With OFR2, we obtain for Hf9N4S8 in P-3m1 a density of 9.23 g/cm3 and a D(EF) of 0.18 per eV per atom.
Calculations on TlLa4AlTiTa4O20 in P21 with r2SCAN yield a density of 7.63 g/cm3, a decomposition energy ΔEd (compound minus competing phases) of 54 meV atom⁻¹ and a cohesive energy Ec of 7.00 eV per atom.
Calculations on KPtCu in P4/nmm with r²SCAN+rVV10 yield a heat of formation of 0.16 eV per atom.
Calculations on a (0001)-oriented TaSeS surface in R3m with r²SCAN+rVV10 yield a surface formation energy of 0.19 J/m².
Calculations on a (20-1)-oriented Zr9C6As4 surface in C2/m with r2SCAN yield a surface formation energy of 1.65 J/m².
With r2SCAN, we obtain for Mg4MnTaN6 in C2 a compression modulus of 188 GPa.
Calculations on a (112)-oriented ZrAs surface in Cmcm with r2SCAN yield a surface formation energy of 0.85 J/m².
Calculations on Zr5B4As2N2 in P-3m1 with r2SCAN yield a volume per atom of 13.9 Å³ per atom.
With r2SCAN, we obtain for LaAl4C3N in Cm a volume per atom of 12.5 Å³ per atom.
With r²SCAN+U, with Er³⁺ and U = 5 eV, we obtain for ErWO4Cl in C2/m (U: 5, valence: 3) an energy position of the topmost occupied 4f state from r²SCAN+U of -3.8 eV and an energy position of the first unoccupied 4f state from r²SCAN+U of 4.7 eV.
With r2SCAN, we obtain for Sr3Ca3CuNi4O15 in P1 (remark: the magnetic order is undecided) a maximum magnetic moment on an individual atom of 0.80 μB, a saturation magnetic polarisation Js of 0.04 T and an energy by which FM order is favored over the best competing order of 0.0 meV per magnetic atom.
Calculations on a (100)-oriented La2BC surface in C2/m with PBEsol yield a surface formation energy of 0.48 J/m².
With r²SCAN+rVV10, we obtain for Sb2SiO5 in P21/c an EST(h⁺) of 0.40 eV and an energy of the self-trapped hole level above the valence band maximum of 1.45 eV.
Calculations on Ba6Ti4Nb4O19 in Fmm2 with r2SCAN yield a heat of formation of -3.13 eV per atom.
Calculations on Sr5Bi2Te2 in R3 with r²SCAN+rVV10 yield a theoretical energy gap of 1.53 eV.
Calculations on PbBi2S4 in P-6 with r²SCAN+rVV10 yield a heat of formation of -0.50 eV per atom.